DFT results

According to RPBE//rev-vdW-DF2, the AlH3* + CuI* → AlH3I* + Cu* reaction on the θ phase of CuAl2, (101) surface, Al/Cu-terminated (remark: this method puts whole depositions too far uphill) has an energy change of the surface reaction, each species adsorbed on its own of 0.19 eV.